Simulation summary

At the r2SCAN level, orthorhombic CaGeS$_{2}$ (#26) shows an average LO phonon energy of 30 meV.
According to r2SCAN+rVV10 and r2SCAN, Ag3NbTe2Se2 (Cmm2) has an average LO phonon energy of 18 meV.
At the r2SCAN level, TeO2 (P-1) shows an average LO phonon energy of 59 meV.
At the r2SCAN level, trigonal CaMg$_{2}$AsP (#156) shows an average LO phonon energy of 37 meV.
According to r2SCAN+rVV10 and r2SCAN, trigonal Sr$_{2}$CaSb$_{2}$ (#164) has an average LO phonon energy of 20 meV.
At the r2SCAN level, tetragonal RhTaO$_{4}$ (#109) shows an average LO phonon energy of 54 meV.
According to r2SCAN, La4Cu4O4SeS3 (P4mm) has an average LO phonon energy of 40 meV.
At the r2SCAN+rVV10 and r2SCAN level, trigonal BaCa$_{2}$Sb$_{2}$ (#164) shows an average LO phonon energy of 19 meV.
According to r2SCAN, beta-ZnC$_{2}$O$_{4}$ has an average LO phonon energy of 32 meV.
At the r2SCAN level, tetragonal NaZnP (#129) shows an average LO phonon energy of 36 meV.
According to r2SCAN, Sr2CaO3 (P-3m1) has an average LO phonon energy of 62 meV.
At the r2SCAN level, CaBe2P2 (P-3m1) shows an average LO phonon energy of 51 meV.
At the r2SCAN level, wurtzite BeO (#186) shows an average LO phonon energy of 137 meV.
At the r2SCAN level, trigonal MgZn$_{2}$P$_{2}$ (#164) shows an average LO phonon energy of 39 meV.
According to r2SCAN+rVV10 and r2SCAN, orthorhombic Rb$_{2}$SiAs$_{2}$ (#72) has an average LO phonon energy of 19 meV.
At the r2SCAN level, pyrite-type RuSe$_{2}$ shows an average LO phonon energy of 36 meV.
At the r2SCAN level, SrSiO3 (Pm-3m) shows an average LO phonon energy of 94 meV.
According to r2SCAN, tetragonal Ga$_{2}$SiSe (#122) has an average LO phonon energy of 27 meV.
At the r2SCAN level, rhombohedral BaTiO$_{3}$ shows an average LO phonon energy of 82 meV.
At the r2SCAN level, spinel Hf$_{3}$N$_{4}$ shows an average LO phonon energy of 72 meV.
At the r2SCAN level, trigonal SrZn$_{2}$P$_{2}$ (#164) shows an average LO phonon energy of 37 meV.
At the r2SCAN level, zinc-blende BePo (F-43m) shows an average LO phonon energy of 57 meV.
At the r2SCAN+rVV10 and r2SCAN level, trigonal PbBi$_{4}$Te$_{7}$ (#164) shows an average LO phonon energy of 15 meV.
According to r2SCAN+rVV10 and r2SCAN, tetragonal Sr$_{4}$BiAsO (#107) has an average LO phonon energy of 23 meV.
According to r2SCAN, Sr2ZnS3 (Pnma) has an average LO phonon energy of 34 meV.
According to r2SCAN, tetragonal ZnAlBS$_{4}$ (#82) has an average LO phonon energy of 46 meV.
At the r2SCAN level, orthorhombic Ca$_{2}$CdP$_{2}$ (#36) shows an average LO phonon energy of 36 meV.
At the r2SCAN level, orthorhombic Rh$_{2}$S$_{3}$ (#60) shows an average LO phonon energy of 29 meV.
At the r2SCAN level, cubic CdSc$_{2}$S$_{4}$ (#227) shows an average LO phonon energy of 42 meV.
At the r2SCAN level, orthorhombic Ba$_{6}$Ti$_{5}$OS$_{15}$ (#20) shows an average LO phonon energy of 30 meV.
According to r2SCAN, orthorhombic Mg$_{2}$ZnSeS$_{2}$ (#36) has an average LO phonon energy of 45 meV.
According to r2SCAN+rVV10 and r2SCAN, Ag3NbS4 (P-43m) has an average LO phonon energy of 42 meV.